Simulation summary

* clean InP (111)A substrate with the (2×2) surface structure, reaction H2O(g) → OH* + H* (dissociative adsorption; OH goes to the In atom and H to the P atom) at two bonded surface atoms (bare In and bare P), 1.80 nm² supercell: r2SCAN+rVV10 net charge of the reacting In atom from Bader analysis of the transition state 1.10 e, net charge of the reacting P atom from Bader analysis of the transition state -0.69 e, net charge of the reacting O atom from Bader analysis of the transition state -1.17 e, net charge of the reacting H atom from Bader analysis of the transition state 0.14 e
* otherwise clean InAs(110) surface, reaction H2(g) + Cl* → H* + HCl(g) (exchange with a surface group; the molecule's H atom bonds to the surface group's Cl atom, and the rest of the molecule stays on the surface) at a surface In atom, neighbouring As site occupied by H, cell area 1.57 nm²: r2SCAN+rVV10 net charge of the reacting In atom from Bader analysis of the transition state 0.96 e, net charge of the reacting Cl atom from Bader analysis of the transition state -0.64 e